Simulation summary

Compound & Space group & System & Functional & Remark & Result \\
\hline
SrCaSb & I4/mmm & - & WC & - & calculated gap between filled and empty levels 0.088 eV \\
SrTiO3 & Imma & N substituting for O (5-fold site), 4.17% N & GW (G0W0@HSE06) & - & calculated gap between filled and empty levels 1.743 eV \\
FeC$_{6}$N$_{6}$H$_{8}$O$_{2}$ & C2/m & F incorporated on the O sublattice, 1 of 4 replaced & HISS & - & calculated gap between filled and empty levels 1.171 eV; net spin moment of the cell 7 μB; largest spin moment on one atom 3.641 μB \\
FeCuO$_{3}$ & R$\bar{3}$ & - & WC & not the ground state; doubtful: the moment doesn't fit the electron count, so bands are partly filled on this k-mesh & calculated gap between filled and empty levels 0.000 eV \\
Ag$_{2}$CdSnSSe$_{3}$ & Cm & Te incorporated on the Se sublattice (site 2 of 2), 1 of 12 replaced & DFT-PBEsol & - & calculated gap between filled and empty levels 0.075 eV \\
ε-CoSi & - & Mn incorporated on the Si sublattice, 1 of 16 replaced & r2SCAN+rVV10 & - & calculated gap between filled and empty levels 0.000 eV \\
CdZn$_{3}$S$_{2}$Se$_{2}$ & P$\bar{4}$m2 & neutral Cd interstitial, cell size N$_{atoms}$ = 32 & DD-r2SCANH & - & calculated gap between filled and empty levels 1.423 eV \\
stannite-type Cu2HgSnTe4 & - & Sn-site Ti, site fraction 1/4 & DFT (LDA) & - & calculated gap between filled and empty levels 0.000 eV \\
In8P5Sb3 & Pm & Te substituting for Sb (site 1 of 3), 1 in 6 & DFT (LDA) & - & calculated gap between filled and empty levels 0.000 eV \\
SrBeAsH & P4/nmm & neutral antisite As on the Be sublattice, cell size N$_{atoms}$ = 32 & BEEF-vdW & - & calculated gap between filled and empty levels 0.000 eV \\
Ba$_{2}$CdBi$_{2}$ & Cmc2$_{1}$ & neutral Cd monovacancy, cell size N$_{atoms}$ = 30 & DFT-PBEsol & - & calculated gap between filled and empty levels 0.000 eV \\
Hg$_{2}$Zn$_{3}$Se$_{5}$ & Cm & Fe incorporated on the Zn sublattice (site 1 of 3), 1 of 9 replaced & DFT-r2SCAN & - & calculated gap between filled and empty levels 0.000 eV \\
TiSnS3Se & P3m1 & - & r2SCAN+D3(BJ) & - & calculated gap between filled and empty levels 0.183 eV \\
SrCu$_{2}$O$_{2}$ & I4$_{1}$/amd & Fe incorporated on the Cu sublattice, 1 of 12 replaced & GAM & - & calculated gap between filled and empty levels 0.353 eV \\
Ti4AlN3 & P63/mmc & Pd substituting for Al, 12.5% Pd & DFT-r2SCAN & - & calculated gap between filled and empty levels 0.000 eV \\
BaTiV$_{2}$O$_{8}$ & C2/m & P incorporated on the O sublattice (site 1 of 3), 1 of 32 replaced & DFT-HSE06 & - & calculated gap between filled and empty levels 1.564 eV; net spin moment of the cell 1 μB; largest spin moment on one atom 0.713 μB \\